crystal & space group & functional & remark & excess enthalpy over a mechanical mixture of Cmcm WB and Cmcm TaB [meV atom⁻¹] \\
\hline
tantalum tungsten boride (TaWB2) & Pm, monoclinic & MS-PBEl & doubtful: it includes the strain energy of another functional's geometry & -16.72 \\